Compound  Symmetry  Case  Theory  Remark  ¹⁷O quadrupole coupling constant [MHz]  Site spin magnetisation (Voronoi-cell integration) [electrons]
α-quartz SiO2  P3221  interstitial F next to interstitial H, charge -1, spin 1/2, about C1 symmetry, nucleus: O with 2 Si at 1.61 Å, 2.31 Å from the atom with the most spin  r2SCAN on HSE06 geometries  this charge is never the stable one  -5.28  0.029